r2SCAN+rVV10 run on pristine Cu(111), reaction [C6H6N]* + HfCp2Cl2 → Cl* + [C6H6N]Hf(C5H5)2Cl (HfCp2Cl2 = dichlorobis(cyclopentadienyl)hafnium) at a full inhibitor layer of aniline (bound by aniline → C6H6N* + ½ H2; 5.4 per nm²), less one molecule per cell,, surface cell area 1.48 nm² (remark: a surface atom is drawn up, over an unknown barrier; an inhibitor lifts off the surface, over an unknown barrier; an unconfirmed saddle) finished: reacting Hf–N bond distance at the saddle point = 2.24 Å, reacting Hf–Cl bond distance at the saddle point = 3.34 Å, reacting Cl–Cu bond distance at the saddle point = 2.19 Å, reacting N–Cu bond distance at the saddle point = 2.08 Å
r2SCAN+rVV10 run on pristine Ru(0001), reaction Hf(NEtMe)4 → Hf(NEtMe)3* + NEtMe* (Hf(NEtMe)4 = tetrakis(ethylmethylamido)hafnium) at a full inhibitor layer of aniline (bound by aniline → C6H6N* + ½ H2; 1.9 per nm²), surface cell area 1.57 nm² finished: reacting Hf–N bond distance at the saddle point = 2.84 Å, reacting N–Ru bond distance at the saddle point = 2.29 Å
r2SCAN+rVV10 run on a-Si3N4 with 4.3 NH2/nm² and 4.3 NH/nm², reaction [C4H11N]* + HfCl4 → [C4H11N]·HfCl4 at a full inhibitor layer of butylamine (bound by BuNH2 → C4H11N*; 1.7 per nm²), less one molecule per cell,, surface cell area 1.16 nm² (remark: one patch of a glass that a learned potential made; the reference layer relaxed to a lower form; the slab has a lower form) finished: reacting Hf–N bond distance at the saddle point = 2.60 Å, reacting N–Si bond distance at the saddle point = 2.53 Å
r2SCAN+rVV10 run on pristine W(110), reaction Hf(NMe2)4 → Hf(NMe2)3* + NMe2* (Hf(NMe2)4 = tetrakis(dimethylamido)hafnium) at a full inhibitor layer of benzotriazole (bound by benzotriazole → C6H5N3*; 2.0 per nm²), surface cell area 1.48 nm² finished: reacting Hf–N bond distance at the saddle point = 2.61 Å, reacting N–W bond distance at the saddle point = 2.60 Å